* Ag2HfWS6 in R3, neutral Li interstitial, 30-atom cell, from the pure elements: DFT (PBE) defect formation enthalpy ΔH_f -1.80 eV
* In3P2As in Imm2, #44, neutral P-on-In antisite defect (PIn) (next to 1 As and 3 P), 30-atom cell, from the pure elements: DFT (PBEsol) defect formation enthalpy ΔH_f 2.20 eV
* Zr2HfCN2 in P-3m1, #164, neutral N-on-C antisite defect (NC), 24-atom cell, from the pure elements: DFT (PBEsol) defect formation enthalpy ΔH_f -1.94 eV
* ZnBaBO3F in P-6, #174, neutral F vacancy defect (VF), 28-atom cell, from the pure elements: SevenNet-0 (machine-learned potential) defect formation enthalpy ΔH_f 4.53 eV